[transition-state theory on ωB97M-V//r2SCAN+rVV10] (2×1)-reconstructed Si0.5Ge0.5(100) with each dimer atom capped by one H, reaction Si-H* + PH2(tBu) → Si-PH(tBu)* + H2 (PH2(tBu) = (tert-butyl)phosphine), 1.22 nm² cell, gas at 10 Pa (remark: r2SCAN+rVV10 missed its lab check on sticking probabilities; one random arrangement of the alloy; with estimated vibrations): log10 of the site-normalised net rate (s⁻¹) at 150 °C, parallel reactions not considered = -21.6, log10 of the site-normalised net rate (s⁻¹) at 250 °C, parallel reactions not considered = -17.5, log10 of the site-normalised net rate (s⁻¹) at 350 °C, parallel reactions not considered = -14.7, log10 of the site-normalised net rate (s⁻¹) at 450 °C, parallel reactions not considered = -12.6